Simulation summary

## β-Si₃N₄, platinum-for-silicon substitution, charge +1, spin 1/2, about Cs symmetry, nucleus: Si with 4 N at 1.72 to 1.75 Å, 2.98 Å from the atom with the most spin, mean of 2 alike
DD-PBE0 on HSE06 geometries results
∫(ρ↑ − ρ↓) dV over the atom's Voronoi cell: 0.003 electrons